Formula; Symmetry; Case; Functional; Result
Hf₃ZrO (hafnium zirconium oxide); R3; -; r²SCAN; "surface energy weighted by Wulff facet area fractions 1.983 J/m2; fraction of the Wulff shape covered by the predominant {hkl} family 36 %; particle flatness (Wulff model) 1.04; elongation of the crystal's equilibrium form 1; sphericity Ψ of the equilibrium particle shape 0.94; energy of formation of a 5 nm nanocrystal -0.909 eV atom⁻¹"
weberite-type O₇TaY₃; C222₁; -; HSE; "electronic dielectric constant 3.94; lowest zone-centre optical mode frequency 89 1/cm; max. Gamma-point phonon frequency (incl. LO/TO splitting) 908 1/cm"
Co₂AlSi₂ (cobalt aluminum silicide); P3̄m1; C interstitial (Cᵢ); r²SCAN; "binding energy of an extra carbon atom to the host lattice -2.43 eV; volume occupied by a single inserted C atom 9.3 Å3; change in total magnetic moment of the cell on adding one C atom 0.00 μ_B"
AsS₂Tm₃; Immm; -; r²SCAN; "elastic shear modulus 61 GPa; elastic modulus 152 GPa"
Bi₃WO₇ (bismuth tungsten oxide); C2; -; r2SCAN+rVV10; "ρ 9.53 g cm⁻³; formation energy ΔE_cp relative to the most competing phases 119 meV/atom; atomisation energy per atom 4.88 eV atom⁻¹"
Lu₂O₁₁Te₄; C2/c; (101) surface, against: InP; band alignment (HSE06, as a correction to r2SCAN); "HSE06 conduction band offset relative to InP 2.52 eV; valence-band discontinuity ΔE_v seen by holes from InP (HSE06 hybrid functional) 0.83 eV; minimum band offset relative to InP (HSE06) 0.83 eV"
AgBi₅Nb₄O₁₈ (silver bismuth niobium oxide); Cm; -; r2SCAN+rVV10; E_f -2.15 eV atom⁻¹
Li3Ni4CrO8; C2/m; -; r²SCAN; "maximum local moment m_max 2.11 μ_B; μ_0M 0.42 T; magnitude of the spin polarization at the Fermi level 100 %; energy change from FM to the most stable non-FM ordering -52 meV per magnetic atom"